DFT-r2SCAN gives CdHg3Zn3S7 (R3m) a density of 5.834 g/cm³, a mean distance to the nearest neighbour of 2.418 Å, a lattice constant a of 4.000 Å, a lattice constant c of 69.92 Å and a mean distance from the S site to its 4 nearest neighbours of 2.470 Å. DFT-PBEsol predicts that tetragonal SmGd2AlN (P4/mmm, #123) has a magnetic moment of 4.0 μB/atom. HISS gives hexagonal NiS2 (P6_3mc, #186) (uniaxial strain ε = -2.4% along [11-20]) a density of states within about 0.2 eV of the Fermi level of 0.145 states/eV per atom. MACE-MPA-0 (machine-learned potential) gives BaCrS2 (P4/nmm) a volume of 25 Å³/atom. PET-OMAD-S (machine-learned potential) predicts that V2B (I4/mcm) has a volume of 10 Å³/atom. HSE12s predicts that monoclinic Ti2Co2SiGe (Pm, #6) (ordered, space group Pm, 58% unlike pairs) has a calculated band gap of 0.0 eV. DFT-r2SCAN gives trigonal SrMg5Bi4 (P-3m1, #164) a volume of 30 Å³/atom. MACE-MPA-0 (machine-learned potential) gives orthorhombic Mo4CuPt2Ni (Amm2, #38) a formation energy of -0.1 eV/atom. DFT-PBEsol gives BaHfSb2O8 (C2/m) (-1.5% biaxial strain in the (001) plane) a volume of 16 Å³/atom. SevenNet-0 (machine-learned potential) gives monoclinic CaOF (C2/m, #12) a shear modulus (Hill average) of 34.79 GPa, a Young's modulus (Hill average) of 89.13 GPa, a Poisson's ratio (Hill average) of 0.281, a longitudinal speed of sound in a polycrystal of 6.077 km/s, a transverse speed of sound in a polycrystal of 3.355 km/s and an elastic Debye temperature of 468.1 K. rev-vdW-DF2 gives MoTe2 (P63mc) (on the lattice of ZrTe2) a density of states within about 0.2 eV of the Fermi level of 0.821 states/eV per atom. DFT-r2SCAN gives rhombohedral Ca3Ni2O6 (R-3c, #167) a volume of 11 Å³/atom. DFT-HSE06 gives trigonal Hf3ZrSe7Te (P3m1, #156) a calculated band gap of 0.0 eV. r²SCAN+rVV10 gives trigonal Ta2VSnSe8 (P3m1, #156) (uniaxial strain ε = -2% along [11-20]) a volume of 23 Å³/atom. DFT-HSE06 predicts that trigonal TlSnSbBr6 (P312, #149) (ε_biax = -3.6% in the (0001) plane) has a calculated smallest direct gap of 2.631 eV, an energy relative to the unstrained cell of 7.105 meV/atom and a mean in-plane stress, positive in tension of -0.779 GPa. PBEsol+DMFT gives orthorhombic CoPt2Cu3 (Pmmm, #47) (ε_biax = +1% in the (001) plane) a largest lasting moment of a d shell in the paramagnet of 1.413 μB, a largest instantaneous moment of a d shell of 1.823 μB and a mass enhancement of the quasiparticles of 2.523.